First-principles data

When YMgAl2 in P4/mmm is calculated with r²SCAN, the N(E_F) is 0.28 per eV per atom. We ran r²SCAN+rVV10 on Ce2SBr2 in R-3m and found that its N(E_F) is 0.54 per eV per atom.